{"compound": "uncovered amorphous HfO₂ surface", "system": "ligand transfer O* + Hacnac → O-H* + acnac* (acnac = 4-iminopent-2-en-2-olate), which hands acnac to a top Hf atom (originally bonded to 5 O), 1.19 nm² slab cell", "method": "r2SCAN+rVV10", "remark": "one patch of a glass that a learned potential made", "O-Hf distance at the transition state (a bond that the reaction forms) [Å]": 1.99, "H-O distance at the transition state (a bond that the reaction forms) [Å]": 1.15, "H-N distance at the transition state (a bond that the reaction breaks) [Å]": 1.32, "lower bound on the transition state's imaginary frequency [cm-1]": 166}